Simulation summary

We ran transition-state theory on ωB97M-V//r2SCAN+rVV10 on the reaction [C11H19O2]* + Hf(NMe2)4 → NMe2* + [C11H19O2]Hf(NMe2)3 (Hf(NMe2)4 = tetrakis(dimethylamido)hafnium) at a full inhibitor layer of 2,2,6,6-tetramethyl-3,5-heptanedione (enol) (bound by Hthd + OH* → C11H19O2* + H2O; 1.4 per nm²) on a-SiO$_{2}$ with a surface OH coverage of 4.1 per nm² (1.45 nm² cell, gas at 10 Pa) (remark: not checked against measurements; a higher saddle may lie on the way; one patch of a glass that a learned potential made; the reference layer relaxed to a lower form; the slab has a lower form; with estimated vibrations) and found that its log10(r$_{net}$ / s⁻¹) per site at 150 °C, competing reactions neglected is -32.1, its log10(r$_{net}$ / s⁻¹) per site at 250 °C, competing reactions neglected is -27.0 and its log10(r$_{net}$ / s⁻¹) per site at 350 °C, competing reactions neglected is -23.5. When an O atom (bonded to 1 In, 1 Ga and 1 Zn; 3.01 Å from the defect) at interstitial H (charge -1; as H on metal; nearest metals Ga at 1.7 Å, Zn at 1.7 Å, Zn at 2.8 Å, Ga at 3.1 Å and Zn at 3.2 Å) in amorphous InGaZnO4 is calculated with LAK on r2SCAN geometries (remark: such values missed their lab check; a learned potential made the glass; usually not the lowest form at this charge), the ¹⁷O quadrupole coupling C_Q (eQV_zz/h) is 4.66 MHz. When the reaction Mo(N(CH3)2)4(g) + 6 SiH2Cl2(g) → MoSi2(s) + 4 SiHCl3(g) + 4 CH3NCH2(g) + 6 H2(g) is calculated with optB88-vdW//rev-vdW-DF2 (remark: this method missed its lab check, putting depositions too far uphill), the ΔE$_{elec}$ of reaction is 1.88 eV, the ΔG at 200 °C with each gas at 1 bar is -3.08 eV, the ΔG at 300 °C with each gas at 1 bar is -3.95 eV and the ΔG at 400 °C with each gas at 1 bar is -4.82 eV. When one impact of a neutral 6.8 eV Xe atom on clean Pt(111) (incident at 30° from the normal, on a line that passes 0.39 Å from Pt at the top and 0.99 Å from Pt 2.3 Å below the top, slab at 0 K, at the moment of the greatest force on the projectile) is calculated with RPBE on r2SCAN geometries (remark: not checked against measurements; one trajectory, not a mean), the system potential energy measured from that of the unperturbed target and the free projectile is 5.13 eV. We ran ωB97X-D3(BJ) on gaseous SiBr(OMe)3⁻ (doublet, anion of: bromotrimethoxysilane) (remark: the ion is at best metastable) and found that its ∠(O–Si–O)_max is 105 °. When a germanium monovacancy (V$_\text{Ge}$) in argutite (GeO$_{2}$) (charge -2, spin 1, about Ci symmetry, nucleus: Ge with 6 O at 1.74 to 1.96 Å, 1.9 Å from the atom with the most spin, mean of 2 alike) is calculated with HSE06 hybrid DFT (remark: the isotropic part lacks core polarization), the smallest-magnitude principal value of the ⁷³Ge hyperfine tensor is 5.27 MHz, the germanium-73 hyperfine tensor eigenvalue with the middle absolute value is 5.39 MHz and the germanium-73 hyperfine interaction along the principal axis of strongest coupling is 5.75 MHz. We ran scalar-relativistic r2SCAN on an isolated pair of neutral Be and Nb atoms (lowest electronic state found, positive if the Nb end is positive) and found that its electric dipole moment at an internuclear distance of 1.4 Å is 2.28 D, its electric dipole moment at an internuclear distance of 1.5 Å is 2.52 D, its electric dipole moment at an internuclear distance of 1.6 Å is 3.12 D, its electric dipole moment at an internuclear distance of 1.8 Å is 3.07 D, its electric dipole moment at an internuclear distance of 2 Å is 2.47 D and its electric dipole moment at an internuclear distance of 2.2 Å is 1.84 D. We ran HSE06 on r2SCAN geometries on a Ga atom (neighbours O at 1.81, 1.86, 1.86 and 1.88 Å; nearest metal In at 3.02 Å; 4.84 Å from the defect) at an O vacancy holding two H (charge +1; as H2; the missing O was bonded to 1 In, 2 Ga and 1 Zn; nearest metals Ga at 2.1 Å, Ga at 2.3 Å, In at 2.4 Å, Zn at 2.8 Å and Ga at 3.4 Å) in amorphous In-Ga-Zn-O (In:Ga:Zn = 2:3:1) (remark: a learned potential made the glass; this form is never the stable one in HSE06) and found that its local s spin magnetization inside the PAW sphere is 0.004 electrons, its on-site p spin magnetisation within the PAW radius is 0.005 electrons and its d-orbital spin population in the atom's PAW sphere is 0.001 electrons. When the band of the Ge-H stretch of GeH bonded to three Ge (3 modes per cell) at the reacting site after the step O-H* + HfCl4 → O-HfCl3* + HCl on 2×1-reconstructed (100) face of germanium with each row consisting of identically oriented OH–Ge–Ge–H dimers (1.3 nm² cell) is calculated with r2SCAN+rVV10 (remark: the product may have lower forms), the mean harmonic wavenumber weighted by IR intensity is 2100 1/cm, the anharmonic vibrational frequency in the Morse approximation is 2021 1/cm and the ω$_{harm}$ (D in place of H) is 1495 1/cm. When an O atom (bonded to 3 In and 1 Ga; 3.68 Å from the defect) at an O vacancy holding two H (charge 0; as two H on metals; the missing O was bonded to 2 In, 1 Ga and 1 Zn; nearest metals Ga at 2.0 Å, In at 2.4 Å, Zn at 2.4 Å, In at 2.5 Å and In at 3.2 Å) in amorphous In-Ga-Zn-O (In:Ga:Zn = 4:1:1) is calculated with LAK on r2SCAN geometries (remark: such values missed their lab check; a learned potential made the glass), the ¹⁷O quadrupole coupling C_Q (eQV_zz/h) is 3.74 MHz. When the reaction C2H2(g) → C2H2* (addition to dangling bonds; one C atom bonds to each site) at the two atoms of one dimer (bare Ge and bare Ge) on otherwise H-covered Si(001)-2×1 (2.36 nm² cell) is calculated with r2SCAN+rVV10, the distance between C and Ge at the transition state, the shorter of two bonds the reaction forms is 2.11 angstrom, the distance between C and Ge at the transition state, the longer of two bonds the reaction forms is 2.98 angstrom and the lower bound on ν‡ (imaginary mode, absolute value) is 214 1/cm. When Al(N(CH3)3) adsorbed on Mo(110) is calculated with RPBE//rev-vdW-DF2 (remark: the same calculation in rev-vdW-DF2 missed its lab check), the E$_{f}$ (vs. Al(s), CH$_{4}$(g), NH$_{3}$(g), H$_{2}$(g)) is 1.94 eV. When molecular N$_{2}$ trapped interstitially in an amorphous In/Ga/Zn oxide, In:Ga:Zn = 3:2:1 (at a site beside a void where it rests at charge 0 as an N2 molecule, with N bonded to no metal, and N bonded to no metal, Fermi level at the conduction band minimum, against N2 gas) is calculated with r2SCAN meta-GGA (remark: a learned potential made the glass; not checked against measurements; without dispersion; one site in one model), the energy required to form the defect in charge state 0 is 1.10 eV. We ran LAK on r2SCAN geometries on an H atom (neighbours In at 1.89 Å (which has 5 O), In at 1.93 Å (5 O), In at 2.31 Å (5 O); nearest O at 2.53 and 2.57 Å) at an O vacancy holding one H (charge +1; as H on metal; the missing O was bonded to 3 In and 1 Zn; nearest metals Zn at 1.6 Å, In at 2.1 Å, In at 2.6 Å, Zn at 3.0 Å and In at 3.0 Å) in amorphous In-Ga-Zn-O (In:Ga:Zn = 5:1:3) (remark: such values missed their lab check, which had only other elements; a learned potential made the glass) and found that its NQCC C_Q for ²H is 0.040 MHz and its EFG asymmetry parameter η is 0.52. We ran HSE06 ΔSCF on r2SCAN+rVV10 geometries on a C atom (bonded to 3 H and C; one of 3 alike) of intact adsorbed GaEt3 on dimerized Si(100) (2×1) fully covered by OH/H pairs, one per dimer, with the OH groups in line along one side of the row (coverage 0.85 per nm²) (remark: not checked against measurements) and found that its ΔBE(C 1s) vs. C bonded to 3 H and C in GaEt3(g) is -1.54 eV. When thermal ALD of IrSi on Si-terminated IrSi(011) (axes b < a < c) from Ir(Me-amd)(CO)2, then Si2Cl6, then H2 (doses: 10 Pa for 2 s then 100 Pa for 10 s then 100 Pa for 10 s, with 5 s purges, Me-amd: N,N'-dimethylacetamidinate) is calculated with a mean-field microkinetic model on rev-vdW-DF2 (worse than guessing on published processes) (remark: this model missed its lab check; growth from the precursor alone may be false; the precursor already loosens a ligand as it lands; the model has no sink for the precursor's carbon, so any that stays limits growth; unlimited, CVD-like growth from an endless supply of gas, off the film's composition, with solid C favoured), the net growth per cycle of iridium at a deposition temperature of 300 °C is 120 atoms/nm², the net growth per cycle of silicon at a deposition temperature of 300 °C is 0.45 atoms/nm², the net growth per cycle of iridium at a deposition temperature of 400 °C is 3200 atoms/nm² and the net growth per cycle of silicon at a deposition temperature of 400 °C is 1.1 atoms/nm². When a Zn atom (bonded to 4 O; 3.80 Å from the defect) at an O vacancy holding one H (charge +1; as H on metal; the missing O was bonded to 2 In and 2 Zn; nearest metals Zn at 1.9 Å, In at 2.1 Å, In at 2.3 Å, Zn at 2.9 Å and Zn at 3.5 Å) in amorphous In-Zn-O with In:Zn = 1:2 is calculated with LAK on r2SCAN geometries (remark: such values missed their lab check; a learned potential made the glass), the C_Q(⁶⁷Zn) is 19.4 MHz. When wurtzite Ga0.75Sc0.25N with La on 16.7% of the cation sites (stress-free, one quasi-random Ga28Sc12La8N48 cell) is calculated with r2SCAN+rVV10, the (Z*$_{11}$ + Z*$_{22}$)/2 of N, mean, with axis 3 along c is -3.03 e and the average Born effective charge of N along the c axis is -3.15 e. When the reaction [C4H8S]H* + RuO4 → [C4H8S]ORuO2(OH)* at a full inhibitor layer of butanethiol (bound by BuSH → C4H9S* + ½ H2; 5.7 per nm²) on clean Ru(0001) (1.57 nm² cell, gas at 10 Pa) is calculated with transition-state theory on r2SCAN+rVV10 (remark: not checked against measurements; each molecule is taken to wait as the bound ion; the adsorbed precursor is ionized, so this holds only at about one per cell; with estimated vibrations), the activation energy of the reaction from the adsorbed state, from the local Arrhenius slope at 250 °C is 1.34 eV, the log10 of the prefactor of the reaction from the adsorbed state in s⁻¹ at 250 °C is 11.4 and the base-10 logarithm of the unimolecular rate constant from the adsorbed state in s⁻¹ at 250 °C is -1.5. When WF$_{6}$ on clean monoclinic HfO$_{2}$(001) (coverage 0.95 per nm², intact) is calculated with r2SCAN+rVV10 (remark: the surface is metastable, as it has a lower form; at best metastable, as a reacted form is lower in r2SCAN+rVV10; a bond of the surface opens), the net Bader charge of the adsorbate is -0.75 e and the adsorption-induced vacuum level shift is 0.20 eV. We ran PBE0-D3(BJ) on the gas-phase reaction GeEtCl3 → GeHCl3 + C2H4 (remark: not checked against measurements) and found that its one-step enthalpy of the transition state relative to the reactants at 298 K is 355.0 kJ/mol and its molar entropy of activation for one step at 298 K and 1 bar is -16 J/(mol K). When AlH2Cp adsorbed on Al/Rh-terminated RhAl(110) is calculated with rev-vdW-DF2 (remark: some starts fell apart, so it may be short-lived), the d_Al–C of the adsorbed species is 2.23 angstrom and the longest Al-H bond length in the adsorbate is 1.98 angstrom. We ran ωB97X-D3(BJ) on gaseous GeCl2(OtBu)⁻ (singlet, anion of: (tert-butoxo)dichlorogermanium) and found that its zero point energy (ZPE) is 3.490 eV. When a Si dangling bond (backed by three C) near the interface of SiO2 on 4H-SiC(11-20) (0.8 Å into the 4H-SiC from interface 1, total charge 0, reaction: Si• + H2 → Si-H + H) is calculated with RPBE (remark: one path at one site in one model; the end is hardly a minimum; the same calculation in HSE06 missed its lab check), the E$_{a}$,rev is 0.00 eV and the energy change of the reaction (products minus reactants) is 0.77 eV.